Computed values

Q: What does r2SCAN give for an In atom (bonded to 4 O at 2.02 to 2.10 Å) in low-density a-InGaZnO4 model with ρ = 4.75 g·cm⁻³ (defect-free, melt-quenched sample 4) (remark: such values missed their lab check, which had only other elements; a learned potential made the glass)?
A: The quadrupole coupling C_Q of ¹¹⁵In is 340 MHz and the field-gradient asymmetry η is 0.72.